Computed values

## O dangling bond (backed by one Hf) near the interface of amorphous HfO$_{2}$ on monolayer WS$_{2}$, 2.0 Å into the amorphous HfO2 from interface 1
HISS results
remark: one site in one model; a metastable level in HSE06; the same calculation in HSE06 missed its lab check
trap level E$_{t}$(+1/0) measured from E$_{V}$ of the WS$_{2}$ monolayer: 0.55 eV
trap level E$_{t}$(0/-1) measured from E$_{V}$ of the WS$_{2}$ monolayer: 0.55 eV